DFT results

InLiCs2Cl6 [No. 225] was studied in hybrid DFT (HSE06), where its Poisson's ratio (Voigt–Reuss–Hill average) equals 0.300, its polycrystalline longitudinal elastic wave velocity v_l equals 3.123 km/s, its polycrystalline shear wave velocity equals 1.671 km/s and its Debye temperature Θ_D from the average sound velocity equals 182.8 K.

Within DFT (PBEsol), K2LaRuO6 [Fm-3m] is found to have a Poisson's ratio (Voigt–Reuss–Hill average) of 0.326, a polycrystalline longitudinal elastic wave velocity v_l of 6.188 km/s, a polycrystalline shear wave velocity of 3.145 km/s and a Debye temperature Θ_D from the average sound velocity of 424.7 K.

Within BEEF-vdW, RhMnTiGe [No. 216] is found to have a Poisson's ratio (Voigt–Reuss–Hill average) of 0.283, a polycrystalline longitudinal elastic wave velocity v_l of 6.235 km/s, a polycrystalline shear wave velocity of 3.428 km/s and a Debye temperature Θ_D from the average sound velocity of 478.1 K.

CaLu2O4 [Fd-3m] was studied in DFT (PBEsol), where its Poisson's ratio (Voigt–Reuss–Hill average) equals 0.326, its polycrystalline longitudinal elastic wave velocity v_l equals 5.173 km/s, its polycrystalline shear wave velocity equals 2.629 km/s and its Debye temperature Θ_D from the average sound velocity equals 357.7 K.

Within hybrid DFT (HSE06), RuMo7 [No. 229] is found to have a Poisson's ratio (Voigt–Reuss–Hill average) of 0.314, a polycrystalline longitudinal elastic wave velocity v_l of 6.601 km/s, a polycrystalline shear wave velocity of 3.440 km/s and a Debye temperature Θ_D from the average sound velocity of 463.1 K.

CuPd7 [No. 225] was studied in DFT-LDA, where its Poisson's ratio (Voigt–Reuss–Hill average) equals 0.376, its polycrystalline longitudinal elastic wave velocity v_l equals 5.042 km/s, its polycrystalline shear wave velocity equals 2.250 km/s and its Debye temperature Θ_D from the average sound velocity equals 315.4 K.

TaKO3 [No. 221] was studied in hybrid DFT (HSE06), where its Poisson's ratio (Voigt–Reuss–Hill average) equals 0.234, its polycrystalline longitudinal elastic wave velocity v_l equals 7.495 km/s, its polycrystalline shear wave velocity equals 4.415 km/s and its Debye temperature Θ_D from the average sound velocity equals 624.8 K. In the lab, TaKO3 (Pm-3m) shows a Poisson's ratio of 0.27 and a Debye temperature of 311 K (single crystal).

Within DFT (PBEsol), NiSr3O4 [No. 221] (remark: not the ground state) is found to have a Poisson's ratio (Voigt–Reuss–Hill average) of 0.273, a polycrystalline longitudinal elastic wave velocity v_l of 5.746 km/s, a polycrystalline shear wave velocity of 3.210 km/s and a Debye temperature Θ_D from the average sound velocity of 430.1 K.

Within hybrid DFT (HSE06), CdCu4Zr [No. 216] (using the ZrCu4Zn cell parameters) is found to have a Poisson's ratio (Voigt–Reuss–Hill average) of 0.294, a polycrystalline longitudinal elastic wave velocity v_l of 5.331 km/s, a polycrystalline shear wave velocity of 2.881 km/s and a Debye temperature Θ_D from the average sound velocity of 397.9 K.

Within DFT (PBEsol), SnPt4U [No. 216] is found to have a Poisson's ratio (Voigt–Reuss–Hill average) of 0.341, a polycrystalline longitudinal elastic wave velocity v_l of 4.109 km/s, a polycrystalline shear wave velocity of 2.018 km/s and a Debye temperature Θ_D from the average sound velocity of 257.9 K.

NbRb2Cl6 [No. 225] (using the Rb2NbBr6 cell parameters) was studied in DFT (PBEsol), where its Poisson's ratio (Voigt–Reuss–Hill average) equals 0.200, its polycrystalline longitudinal elastic wave velocity v_l equals 1.674 km/s, its polycrystalline shear wave velocity equals 1.025 km/s and its Debye temperature Θ_D from the average sound velocity equals 106.6 K.

pyrite-type GeO2 was studied in vdW-DF3-opt1, where its Poisson's ratio (Voigt–Reuss–Hill average) equals 0.244, its polycrystalline longitudinal elastic wave velocity v_l equals 8.381 km/s, its polycrystalline shear wave velocity equals 4.878 km/s and its Debye temperature Θ_D from the average sound velocity equals 786.6 K. Experiment gives GeO2 (amorphous) a longitudinal speed of sound of 3.61 km/s (290 K) and a transverse speed of sound of 2.21 km/s (290 K). Experiment gives GeO2 (amorphous, vitreous) a Poisson's ratio of 0.197 (298 K). Experiment gives GeO2 (rutile, P42/mnm) a Debye temperature of 773.3 K (293 K, from elastic constants, Hill average of single-crystal elastic constants, ultrasonic pulse).